formula; symmetry; system; functional; remark; substitutional energy [eV]
B5P2AsSb2; C2; Bi substituting for Sb, 1 in 8; DFT (r2SCAN); -; 1.10
orthorhombic BaSiO3; -; sulfur incorporated on the oxygen sublattice (site 2 of 3), 1 in 24; hybrid DFT (HSE06); -; 2.77
NaCl-type GaTe; -; lead incorporated on the gallium sublattice, 1 in 27; SevenNet-0 (machine-learned potential); -; -0.34
ordered Ga0.8Al0.2As; I-4; beryllium incorporated on the aluminum sublattice, 1 in 4; DFT (PBEsol); doubtful; 0.82
spinel Mg2GeO4; -; cadmium incorporated on the magnesium sublattice, 1 in 16; DFT (r2SCAN); doubtful; 4.30
Nb2Cu3Si; P6_3/mmc; chromium incorporated on the niobium sublattice, 1 in 12; DFT (PBEsol); -; 0.89
CuAlSSe; I2_12_12_1; gallium incorporated on the aluminum sublattice, 1 in 8; hybrid DFT (HSE06); doubtful: it includes the strain energy of another functional's geometry; 0.86
Y3AlO; Pm-3m; tantalum incorporated on the yttrium sublattice, 1 in 24; PET-MAD-S 1.6 (machine-learned potential); -; 1.75
Ta2CSeTe; P3m1; N substituting for C, 1 in 7; r²SCAN+D3(BJ); -; -0.46
V2IrCoGe2; Pm; nickel incorporated on the iridium sublattice (site 3 of 4), 1 in 8; DFT (r2SCAN); -; 0.94
ordered GaTe0.25Se0.75; Pmn2_1; sulfur incorporated on the tellurium sublattice, 1 in 4; r²SCAN+D3(BJ); -; -0.89
gamma-Ge3N4; Fd-3m; Rh substituting for Ge (4-fold site), 1 in 12; DFT (PBEsol); -; 3.70
Y3RhPd2Sn3; P31m; Bi substituting for Sn, 1 in 9; PET-MAD-S 1.6 (machine-learned potential); -; 0.35
Pt2PdAl; P4/mbm; Hg substituting for Al, 1 in 8; hybrid DFT (HSE06); -; 2.96
Hf3Zr2S6Se4; P3m1; La substituting for Zr (next to 6 S), 1 in 6; r²SCAN+rVV10; doubtful: it includes the strain energy of another functional's geometry; 0.92
InAl5As6; C2; Ga substituting for In, 1 in 4; hybrid DFT (HSE06); doubtful: it includes the strain energy of another functional's geometry; -0.22
Pd5CdP; P4/mmm; As substituting for P, 1 in 4; DFT (PBEsol); -; 0.72
L21 Co2FeAl; -; antimony incorporated on the iron sublattice, 1 in 8; optB88-vdW; doubtful: it includes the strain energy of another functional's geometry; 1.37
tetragonal PdO; P42/mmc; P substituting for O, 1 in 16; GAM; -; 0.47
Mo4S4Se3Te; P1; P substituting for S (site 1 of 4), 1 in 8; optPBE-vdW; -; 1.48
TaNb3Mo; P-1; vanadium incorporated on the tantalum sublattice, 1 in 6; MACE-MPA-0 (machine-learned potential); -; 0.21
Ti2CAs; R-3m; niobium incorporated on the titanium sublattice, 1 in 14; DFT (r2SCAN); -; 0.56
RuB2; Pmmn; Nb substituting for Ru, 1 in 8; r²SCAN+SOC; -; -0.32
ordered PbS0.4Se0.4Te0.2; Cm; indium incorporated on the lead sublattice (next to 3 S and 3 Se), 1 in 15; DFT (r2SCAN); -; 0.69
CaPtPdGa2; I-4m2; Al substituting for Ga, 1 in 10; BEEF-vdW; doubtful: it includes the strain energy of another functional's geometry; -0.21
CoNi7Ge4; Pm; Cu substituting for Ni (site 2 of 7), 1 in 14; DFT (r2SCAN); -; 0.68
K4Ru2OCl10; I4/mmm; selenium incorporated on the chlorine sublattice (1-fold site), 1 in 20; MACE-MPA-0 (machine-learned potential); -; 1.81
1T-PtS2; P-3m1; Fe substituting for Pt, 1 in 9; OFR2; doubtful: it includes the strain energy of another functional's geometry; 0.47
β-InSe; -; niobium incorporated on the selenium sublattice, 1 in 16; r²SCAN+rVV10; -; 4.62
Y3GaS6; Cmc2_1; zinc incorporated on the gallium sublattice, 1 in 4; DFT (r2SCAN); -; 1.44
Hf2PSe2; R-3m; Nb substituting for Hf, 1 in 14; DFT (r2SCAN); doubtful: it includes the strain energy of another functional's geometry; 1.22
V3B2; P4/mbm; indium incorporated on the vanadium sublattice (6-fold site), 1 in 18; DFT (r2SCAN); -; 5.07